Calculated properties

Q: What does transition-state theory with Eckart tunneling on r²SCAN-D4//ωB97X-D3(BJ) give for the gas-phase reaction CH3C(O)OH + cyclo[OSiH2OSiH2] → CH3C(O)OSiH2OSiH2OH (second reactant: a molecular model of a siloxane ring of two Si; surface modeled: silica) (remark: not checked against measurements; overstated, as the saddle lies below the reactants)?
A: The log10 of the rate constant in cm³ molecule⁻¹ s⁻¹ (100 °C, high-pressure limit) is -9.8, the log10 of the rate constant in cm³ molecule⁻¹ s⁻¹ (200 °C, high-pressure limit) is -10.7, the log10 of the rate constant in cm³ molecule⁻¹ s⁻¹ (300 °C, high-pressure limit) is -11.3 and the log10 of the rate constant in cm³ molecule⁻¹ s⁻¹ (400 °C, high-pressure limit) is -11.8.

Task: estimate the transition-state theory with Eckart tunneling on ωB97M-V//ωB97X-D3(BJ) result for the gas-phase reaction Si(CH3)3(NHSi(CH3)3) + Si(NH2)(OSiH3)3 → Si(CH3)3(NHSi(OSiH3)3) + Si(CH3)3(NH2) (second reactant: a molecular model of an amino group on oxide; surface modeled: silicon oxynitride) (remark: not checked against measurements).
Answer: log10 of the rate constant in cm³ molecule⁻¹ s⁻¹ (100 °C, high-pressure limit) -37.3, log10 of the rate constant in cm³ molecule⁻¹ s⁻¹ (200 °C, high-pressure limit) -33.4, log10 of the rate constant in cm³ molecule⁻¹ s⁻¹ (300 °C, high-pressure limit) -30.8 and log10 of the rate constant in cm³ molecule⁻¹ s⁻¹ (400 °C, high-pressure limit) -29.0

Task: estimate the transition-state theory with Eckart tunneling on r²SCAN-D4//ωB97X-D3(BJ) result for the gas-phase abstraction Ru(cymene)(tmm) + CH3 → Ru(cyclo[C(C(CH3)2)CHCHC(CH3)CHCH])(tmm) + CH4 (cymene: p-cymene, tmm: trimethylenemethane) (remark: not checked against measurements).
Answer: log10 of the rate constant in cm³ molecule⁻¹ s⁻¹ (100 °C, high-pressure limit) -15.5, log10 of the rate constant in cm³ molecule⁻¹ s⁻¹ (200 °C, high-pressure limit) -15.1, log10 of the rate constant in cm³ molecule⁻¹ s⁻¹ (300 °C, high-pressure limit) -14.8 and log10 of the rate constant in cm³ molecule⁻¹ s⁻¹ (400 °C, high-pressure limit) -14.5

Task: estimate the transition-state theory with Eckart tunneling on ωB97M-V//ωB97X-D3(BJ) result for the gas-phase ligand-exchange reaction CuI + SiH2Cl2 → CuCl + SiH2ClI (remark: not checked against measurements).
Answer: log10 of the rate constant in cm³ molecule⁻¹ s⁻¹ (100 °C, high-pressure limit) -17.8, log10 of the rate constant in cm³ molecule⁻¹ s⁻¹ (200 °C, high-pressure limit) -16.7, log10 of the rate constant in cm³ molecule⁻¹ s⁻¹ (300 °C, high-pressure limit) -16.2 and log10 of the rate constant in cm³ molecule⁻¹ s⁻¹ (400 °C, high-pressure limit) -15.8

Task: estimate the transition-state theory with Eckart tunneling on PW6B95-D3(BJ)//ωB97X-D3(BJ) result for the gas-phase ligand exchange MoO2F2 + SiH2Cl2 → MoH(O)2F + SiHCl2F (remark: not checked against measurements).
Answer: log10 of the rate constant in cm³ molecule⁻¹ s⁻¹ (100 °C, high-pressure limit) -23.5, log10 of the rate constant in cm³ molecule⁻¹ s⁻¹ (200 °C, high-pressure limit) -21.7, log10 of the rate constant in cm³ molecule⁻¹ s⁻¹ (300 °C, high-pressure limit) -20.6 and log10 of the rate constant in cm³ molecule⁻¹ s⁻¹ (400 °C, high-pressure limit) -19.7

Q: What does transition-state theory with Eckart tunneling on ωB97M-V//ωB97X-D3(BJ) give for gas-phase SiH2Cl2 activation by PtCl2(CO)2 through oxidative addition to yield Pt(SiH2Cl)Cl3(CO)2 (remark: this method missed its lab check on rates; part of the path wasn't followed, so the barrier may be higher; may be far slower at low pressure)?
A: The log10 of the rate constant in cm³ molecule⁻¹ s⁻¹ (100 °C, high-pressure limit) is -41.8, the log10 of the rate constant in cm³ molecule⁻¹ s⁻¹ (200 °C, high-pressure limit) is -36.1, the log10 of the rate constant in cm³ molecule⁻¹ s⁻¹ (300 °C, high-pressure limit) is -32.4 and the log10 of the rate constant in cm³ molecule⁻¹ s⁻¹ (400 °C, high-pressure limit) is -29.8.

Task: estimate the transition-state theory with Eckart tunneling on ωB97M-V//ωB97X-D3(BJ) result for the gas-phase reaction Si(CH3)3(N(CH3)2) + cyclo[CH2SiH2CH2SiH2] → Si(CH3)3(CH2SiH2CH2SiH2N(CH3)2) (second reactant: a molecular model of a carbosilane ring of two Si; surface modeled: a low-k organosilicate) (remark: not checked against measurements).
Answer: log10 of the rate constant in cm³ molecule⁻¹ s⁻¹ (100 °C, high-pressure limit) -36.1, log10 of the rate constant in cm³ molecule⁻¹ s⁻¹ (200 °C, high-pressure limit) -32.0, log10 of the rate constant in cm³ molecule⁻¹ s⁻¹ (300 °C, high-pressure limit) -29.4 and log10 of the rate constant in cm³ molecule⁻¹ s⁻¹ (400 °C, high-pressure limit) -27.4

Q: What does transition-state theory with Eckart tunneling on ωB97M-V//ωB97X-D3(BJ) give for the gas-phase reaction Si(CH3)3(NHSi(CH3)3) + SiH(NH2)3 → SiH(CH3)3 + Si(CH3)3(NHSi(NH2)3) (second reactant: a molecular model of a hydride on nitride; surface modeled: silicon nitride) (remark: not checked against measurements)?
A: The log10 of the rate constant in cm³ molecule⁻¹ s⁻¹ (100 °C, high-pressure limit) is -36.3, the log10 of the rate constant in cm³ molecule⁻¹ s⁻¹ (200 °C, high-pressure limit) is -32.3, the log10 of the rate constant in cm³ molecule⁻¹ s⁻¹ (300 °C, high-pressure limit) is -29.7 and the log10 of the rate constant in cm³ molecule⁻¹ s⁻¹ (400 °C, high-pressure limit) is -27.9.